Beryllium on the aluminum site (Be_Al) in monoclinic YAl3N4 (yttrium aluminum nitride) (space group No. 8) (an ordered alloy, on the 2a site with 4 N neighbours at a mean 1.92 Å) was studied in DD-RSH-CAM (remark: this method missed its lab check on levels), where its free-to-bound emission linewidth at room temperature (electron capture in charge state 0) equals 0.61 eV.
Antimony on the zinc site (Sb_Zn) in cubic ordered Mg0.125Zn0.875Se (space group No. 216) (an ordered alloy, on the 4b site with 4 Se neighbours at a mean 2.47 Å) was studied in DD-RSH-CAM, where its free-to-bound emission linewidth at room temperature (hole capture in charge state 0) equals 0.42 eV.
Within hybrid DFT (HSE06), Mn on Al's site in InAlP2 (space group P-4m2) (remark: this method missed its lab check on levels) is found to have a free-to-bound emission linewidth at room temperature (electron capture in charge state 0) of 0.26 eV.
Ti on Ge's site in Ge4SeS3 (space group P-1) (an ordered alloy, on the 2i site with 3 S neighbours at a mean 2.44 Å) was studied in hybrid DFT (HSE06) (remark: this method missed its lab check on levels), where its free-to-bound emission linewidth at room temperature (electron capture in charge state +1) equals 0.27 eV.
Silicon on the arsenic site (Si_As) in cubic ordered In0.25Al0.75As (space group No. 215) (an ordered alloy) was studied in DD-RSH-CAM (remark: not converged with the cell's size; this method missed its lab check on levels), where its free-to-bound emission linewidth at room temperature (electron capture in charge state 0) equals 0.30 eV.
Within DD-RSH-CAM, scandium on the barium site (Sc_Ba) in tetragonal BaTiO3 (remark: the perfect host is probably unstable at 0 K; this method missed its lab check on levels) is found to have a free-to-bound emission linewidth at room temperature (hole capture in charge state 0) of 0.76 eV.
Sr on Al's site in MgAl2O4 spinel (space group Fd-3m) was studied in DD-RSH-CAM (remark: a lower state may be missing; this method missed its lab check on levels), where its free-to-bound emission linewidth at room temperature (electron capture in charge state 0) equals 0.79 eV.
Within hybrid DFT (HSE06), molybdenum on the gallium site (Mo_Ga) in cubic ordered Ga0.25Al0.75P (space group No. 215) (an ordered alloy) is found to have a free-to-bound emission linewidth at room temperature (hole capture in charge state 0) of 0.27 eV.